Compound  Space group  Case  Theory  Remark  Electron affinity [eV]  experiment
InBiBr$_{6}$  -  $\mathrm{Bi_{In}}^{×}$ center in a sheet, +2.4% in-plane biaxial strain, 32-atom supercell  HSE06 hybrid DFT  -  3.8  -
Ge$_{4}$Si  C2/m, no. 12  (1 0 0) face, 11.6 Å layer with hydrogen surface passivation  GGA-PBE  -  3.8  -
wurtzite gallium phosphide  -  (10$\bar{1}$0) face, d$_{slab}$ = 13.5 Å  GGA-PBE  -  3.9  GaP (cubic, F-43m): electron affinity = 4 eV
WSSe  P-3m1  sheet, 1 layer  GGA-PBE  doubtful  3.9  -